Computed values

According to r2SCAN+rVV10, In2Sn2S3 [C2/c] has a DOS at the Fermi level of 0.029 per eV per atom.

According to r²SCAN, Al2CaZn10 [Fmmm] has a DOS at the Fermi level of 0.22 per eV per atom.

According to r²SCAN, AlBaMg [Pnma] has a DOS at the Fermi level of 0.99 per eV per atom.

According to r²SCAN, Co8GaZr3 [R3m] has a DOS at the Fermi level of 0.98 per eV per atom.

According to r2SCAN+rVV10, SeSn2Te [R-3m] has a DOS at the Fermi level of 0.006 per eV per atom.

According to r²SCAN, Cr2Mo2Ti [Cmcm] has a DOS at the Fermi level of 0.71 per eV per atom.

According to r2SCAN+rVV10, RbPtUTe3 [Cmcm] has a DOS at the Fermi level of 0.37 per eV per atom.

At the r²SCAN level, Ba2Pt3Sn5 [Ibam] shows a DOS at the Fermi level of 0.37 per eV per atom.

At the r²SCAN level, Cu4MgScZn2 [P4/mmm] shows a DOS at the Fermi level of 0.38 per eV per atom.

At the r²SCAN level, AgZn4 [Immm] shows a DOS at the Fermi level of 0.24 per eV per atom.

At the r²SCAN level, AgCuGaZn [F-43m] shows a DOS at the Fermi level of 0.19 per eV per atom.

According to r²SCAN, Ag3GeSr4 [Pmm2] has a DOS at the Fermi level of 0.64 per eV per atom.

According to r²SCAN, AsNi8 [I4/mmm] has a DOS at the Fermi level of 0.89 per eV per atom.

According to r²SCAN, Mo2Ga [I4/mmm] has a DOS at the Fermi level of 0.84 per eV per atom.

According to r²SCAN, CaAu4Zn9 [I4/mcm] has a DOS at the Fermi level of 0.33 per eV per atom.

According to r²SCAN, Ag2GeLaSi [I4mm] has a DOS at the Fermi level of 0.24 per eV per atom.